DFT results

Crystal; Space group; Theory; Remark; Lowest optical phonon at the zone centre (negative if imaginary) [cm⁻¹]
InGaSeTe; R3m; LDA; -; 41.72
VCoCu intermetallic; No. 107; MACE-MPA-0 (machine-learned potential); -; 160.5
TaVH; Cm; MACE-MPA-0 (machine-learned potential); -; 170.6
RuCoAl2 intermetallic; No. 123; SevenNet-0 (machine-learned potential); -; 117.0
Ce2Al2GeSi; Imm2; PET-OMat-S (machine-learned potential); -; 76.46
AuCuSn2 intermetallic; No. 164; GGA-PBEsol; -; 83.92
tungsten vanadium oxide WVO4; No. 65; PET-OMat-S (machine-learned potential); doubtful: it relaxed to a cell whose proportions differ from the given one's by over 8%; 152.3
TiCs2Cl3Br3; No. 160; r2SCAN+rVV10; -; 49.49
ordered Ga0.8Al0.2P0.8As0.2; No. 160; GGA-PBEsol; -; 52.67
FeCoNi intermetallic; No. 107; SevenNet-0 (machine-learned potential); doubtful: it relaxed to a cell whose proportions differ from the given one's by over 8%; 128.4
ordered Ga0.2Al0.8As0.6Sb0.4; No. 160; GGA-PBEsol; -; 37.75
CdHg2Zn3Se6; Cm; Stillinger-Weber (force field); -; 60.92
SnSi2Ge3; No. 156; PET-OMAD-S (machine-learned potential); -; 40.32
iron cobalt boride FeCoB; No. 57; MACE-MPA-0 (machine-learned potential); -; 141.3
AgAuSSe; R3m; PET-OMat-S (machine-learned potential); -; 24.56
SnGeSb2Te5; No. 8; GGA-PBEsol; -; -33.59
TaSiC2; No. 160; GGA-PBEsol; -; 137.7
AlIn2PAs2; No. 8; MACE-MPA-0 (machine-learned potential); -; 65.66
strontium zinc silicide SrZn2Si2; No. 44; MACE-MPA-0 (machine-learned potential); -; 68.84
ZnMgAsCl; No. 156; PBE+D3(BJ); -; 39.03
zirconium tin selenide ZrSnSe4; No. 10; PBE+D3(BJ); -; 33.67
ordered Hf0.75Zr0.25; No. 187; GGA-PBE; -; 53.16
hafnium tantalum carbide HfTa2C3; No. 139; PET-OMAD-S (machine-learned potential); -; 126.7
ruthenium cobalt zinc germanide RuCoZnGe; No. 216; MACE-MPA-0 (machine-learned potential); -; 171.0
Ti2CuAl3 intermetallic; No. 8; SevenNet-0 (machine-learned potential); -; 104.3
Bi4Te2Se; No. 166; GGA-PBEsol; -; 26.53
magnesium scandium platinum silicide MgScPtSi; No. 186; MACE-MPA-0 (machine-learned potential); -; 77.50
IrCo2 intermetallic; No. 164; GGA-PBE; -; 102.5
ordered Mg0.2Zn0.8S0.8Se0.2; No. 160; GGA-PBEsol; -; 38.80
Ti2HgSn intermetallic; No. 47; GGA-PBEsol; -; 76.34
titanium tantalum silicide TiTa2Si6; No. 21; GGA-PBE; -; 102.2
Co6Pd intermetallic; No. 12; MEAM (force field); -; 114.4